How well do first-principles methods describe ZrCl4 (P2/c)?

Density. Calculations give 2.837 g/cm³ with r2SCAN+D3(BJ), 2.809 g/cm³ with PBE+D3(BJ), 2.84 g/cm³ with optB86b-vdW, 2.88 g/cm³ with HSE06+D3, 2.74 g/cm³ with r2SCAN+D4 and 2.85 g/cm³ with r2SCAN+rVV10. Experiment gives 2.8 g/cm³ (specific gravity), 2.803 g/cm³ (monoclinic, 288 K) and 2.78 g/cm³ (single crystal, X-ray density, X-ray diffraction).